Mo$_2$SiGe$_3$ (space group #8) was studied in r2SCAN meta-GGA, where its atomic volume equals 14.6 Å³/atom. Ca$_4$Ag (space group #87) was studied in HSE06 hybrid DFT, where its formation energy per atom equals -0.09 eV/atom. Within r2SCAN meta-GGA, TiTaAu (space group #129) is found to have an intrinsic resistivity at 300 K of 30.3 uOhm cm. Within r2SCAN+SOC, LaZnGa$_2$ (space group #123) is found to have a density of states N(E) averaged over approximately E$_F$ ± 0.2 eV of 0.413 states/eV per atom and a mean Fermi speed of 6.402 10⁵ m/s.